Computed values

Q: What does DFT (r2SCAN) give for a (101)-oriented CaO3Tc surface (Pnma) (remark: may be polar)?
A: The γ_surf is 1.51 J m⁻².

Task: estimate the DFT (r2SCAN) result for Cd24CuO32Zn7 (Cm) (remark: the magnetic order is undecided).
Answer: largest atom-resolved magnetic moment 0.67 Bohr magnetons, saturation magnetisation μ_0M_s 0.01 T and energy by which FM order is favored over the best competing order 0.0 meV per magnetic atom

Q: What does DFT (r2SCAN) give for olivine-type GeNaO4Sm?
A: The modulus of rigidity (G) is 42 GPa and the E is 109 GPa.

Q: What does DFT (r2SCAN) give for AgTe3 (Im-3m)?
A: The enthalpy of formation is -0.01 eV per atom.

Task: estimate the r2SCANh result for Ca7NbO32Sn16 (Cm).
Answer: atomic volume 15.1 Å³ per atom

Task: estimate the r2SCAN+rVV10 result for SSbSc3 (Pnma).
Answer: ρ 4.65 g/cm^3, decomposition energy (negative if stable) 22 meV/atom, cohesion energy 5.10 eV per atom and DOS(E_F) 0.50 per eV per atom

Q: What does the study of a defect (r2SCAN, against HSE06's band edges, with one trapped carrier's self-interaction removed) give for interstitial Na in ZrSi2O6 (C2/c)?
A: The ΔH_f of the defect at E_F = E_VBM + E_g/2 in its most favorable growth limit is -1.45 eV and the interstitial formation energy at mid-gap (elemental reference) is -2.45 eV.

Task: estimate the DFT (r2SCAN) result for sphene (CaO5SiTi) (C2/c).
Answer: ρ 3.54 g/cm^3, decomposition energy (negative if stable) -28 meV/atom and cohesion energy 6.51 eV per atom
In experiments on it, the density is 3.5 g/cm³ (titanite).

Q: What does G0W0@r2SCAN (with r2SCAN's spin-orbit coupling added) give for Ba4O10Zr3 (I4/mmm)?
A: The calculated G0W0+SOC direct band gap is 5.44 eV and the calculated energy difference between the lowest direct and fundamental quasiparticle gaps (G₀W₀ including spin–orbit coupling) is 0.21 eV.

Q: What does DFT (r2SCAN) give for PtRhSr4 (C2/c)?
A: The enthalpy of formation is -0.45 eV per atom.

Q: What does DFT (r2SCAN) give for K2SnCl6 (P21/c)?
A: The modulus of rigidity (G) is 5 GPa and the E is 13 GPa.

Task: estimate the the study of a defect (r2SCAN+rVV10, along one configuration coordinate) result for a niobium-for-copper substitution in AlCu2InTe4 (I-4).
Answer: Huang-Rhys factor of the defect 229.1

Q: What does the study of a defect (r2SCAN, against HSE06's band edges) give for Te on Y's site in YTa3N6 (P21/m)?
A: The ΔH_f of the defect at E_F = E_VBM + E_g/2 in its most favorable growth limit is 2.22 eV.

Task: estimate the DFT (r2SCAN) result for Ca5Si3 (I4/mcm).
Answer: ρ 2.20 g/cm^3, decomposition energy (negative if stable) -4 meV/atom, cohesion energy 3.62 eV per atom and DOS(E_F) 0.25 per eV per atom
Experimentally, it has a density of 2.22 g/cm³ (Cr5B3 type, single crystal, X-ray density).

Q: What does BEEF-vdW, on RPBE's structures give for a (111)-oriented Li3Pd surface (Fm-3m)?
A: The adsorption energy ΔE_H calculated with the BEEF-vdW functional is -0.39 eV, the adsorption energy ΔE_S calculated with the BEEF-vdW functional is -2.79 eV and the E_ads(H) − E_ads(S) (BEEF-vdW) is 2.40 eV.

Q: What does hybrid DFT (HSE06) give for perovskite CrInO3?
A: The calculated min. direct gap is 3.32 eV and the calculated SOC-corrected band gap is 3.06 eV.

Task: estimate the r2SCAN+rVV10 result for WC-type NbN (P-6m2).
Answer: ρ 8.22 g/cm^3, decomposition energy (negative if stable) -109 meV/atom, cohesion energy 7.19 eV per atom and DOS(E_F) 0.08 per eV per atom
Measurements on NbN (cubic, Fm-3m) find a density of 8.47 g/cm³ (298 K). Measurements on NbN (phase not stated) find a cohesive energy of 7.51 eV per atom.

Task: estimate the DFT (r2SCAN) result for FeMn3 (Immm).
Answer: modulus of rigidity (G) 77 GPa and E 180 GPa

Q: What does r2SCAN+rVV10 give for BeHg4Se5 (I-4)?
A: The calculated band gap is 0.10 eV.

Q: What does DFT (r2SCAN) give for a (111)-oriented Cu2GaLa2 surface (Cmmm)?
A: The γ_surf is 0.91 J m⁻².

Task: estimate the r2SCAN+rVV10 result for Hf2O6Ti (Pbcn).
Answer: enthalpy of formation -3.68 eV per atom

Q: What does DFT (r2SCAN) give for a (211)-oriented Pd2SiTm surface (Pnma)?
A: The work function is 4.14 eV.

Q: What does DFT (r2SCAN) give for alpha-La2S3?
A: The K_0 is 71 GPa.

Q: What does DFT (r2SCAN) give for AlGa2Hf2 (Fdd2)?
A: The ρ is 9.95 g/cm^3, the decomposition energy (negative if stable) is -12 meV/atom, the cohesion energy is 4.97 eV per atom and the DOS(E_F) is 0.48 per eV per atom.

Q: What does DFT (r2SCAN) give for In3La (Pm-3m)?
A: The total magnetic moment per atom is 0.00 μ_B/atom.

Q: What does DFT (r2SCAN) give for V4Ge2C (Pbam)?
A: The modulus of rigidity (G) is 107 GPa and the E is 270 GPa.

Q: What does DFT (r2SCAN) give for a (102)-oriented Ge2PtZr surface (P4/nmm)?
A: The γ_surf is 1.27 J m⁻².

Task: estimate the DFT (r2SCAN) result for Fe7Nb6 μ phase.
Answer: largest atom-resolved magnetic moment 2.72 Bohr magnetons, saturation magnetisation μ_0M_s 0.00 T, unsigned degree of spin polarisation at E_F 0.00 % and energy by which FM order is favored over the best competing order -21 meV per magnetic atom

Q: What does DFT (r2SCAN) give for AlFe2Pt3 (Cmmm)?
A: The modulus of rigidity (G) is 88 GPa and the E is 231 GPa.

Task: estimate the DFT (r2SCAN) result for Au4CuMg3 (P4/mmm).
Answer: enthalpy of formation -0.47 eV per atom

Q: What does DFT (r2SCAN) give for the (103) surface of ScTi2N2 (Immm) (remark: on (103), with the saddle 0.06 eV below the gas)?
A: The r2SCAN activation energy for NH3 dissociation from the gas phase is 0.00 eV.

Task: estimate the DFT (r2SCAN) result for a (211)-oriented CsCl-type CdLu surface (Pm-3m).
Answer: γ_surf 1.25 J m⁻²